First-principles data

## beta-Nb2N, neutral interstitial O atom (O_i), 27 atoms per supercell
PBEsol results
maximum displacement of a host atom from its unrelaxed position: 0.062 angstrom

## SC16 GaAs (Pa-3), (110) surface, 12.2 Å film
PBEsol results
remark: doubtful: it includes the strain energy of another functional's geometry
surface energy per unit area: 0.7 J m-2
expt.: GaAs (zinc-blende, F-43m): surface energy 0.86 J/m² ((110) face)

## SnGeSSe (Pm), 2D slab, 2 layers thick
HSE06@PBE results
remark: doubtful
VBM depth below vacuum: 5.1 eV

## BiSbO4 (Cmmm), neutral O vacancy (VO) (3-fold site), 24-atom supercell, referenced to the pure elements
PBEsol results
defect formation energy: 1.9 eV

## quartz (SiO2) (P3221)
PBEsol results
remark: doubtful
directional harmonic mean hole mass ⟨1/mh*⟩⁻¹: 3.308 mₑ

## (0001) 4H-Ag surface, 4.8 Å thick
SCC-DFTB (tight binding) results
near-Fermi-level density of states (DOS, window half-width ≈ 0.2 eV): 0.341 states/eV per atom

## Ga6PAs5 (P3m1), neutral P-on-As antisite defect (PAs) (site 1 of 5), 36 atoms per supercell
r²SCAN+D3(BJ) results
calculated largest energy gap near the Fermi level: 1.063 eV
calculated HOMO-LUMO energy gap ΔEHL: 1.063 eV

## Ga3AsSb2 (Pm), Sn substituting for Ga (SnGa) (site 3 of 6), 1-in-12 replacement
MACE-MPA-0 (machine-learned potential) results
substitutional energy: 0.5 eV